We ran DFT (r2SCAN) on an O atom (bonded to 3 Ga; 2.62 Å from the defect) at an O vacancy holding one H (charge +1; as H on metal; the missing O was bonded to 3 Ga; nearest metals Ga at 1.7 Å, Ga at 2.0 Å, Ga at 2.2 Å, Ga at 3.5 Å and Ga at 3.5 Å) in amorphous In-Ga-Zn oxide (In:Ga:Zn = 1:3:2) (remark: such values missed their lab check; a learned potential made the glass) and found that its NQCC C_Q for ¹⁷O is 4.66 MHz and its quadrupolar asymmetry parameter η$_Q$ is 0.64.

We ran HSE06 on r2SCAN geometries on an O atom (bonded to 1 In, 2 Ga and 1 Zn; 3.86 Å from the defect) at an O vacancy (charge +2; the missing O was bonded to 1 In, 1 Ga and 1 Zn; nearest metals Ga at 2.1 Å, Zn at 2.1 Å, In at 2.5 Å, Ga at 3.0 Å and Zn at 3.4 Å) in a-InGaZnO$_4$ (remark: such values missed their lab check; a learned potential made the glass; the sign means little, as η is near 1) and found that its NQCC C_Q for ¹⁷O is -2.70 MHz.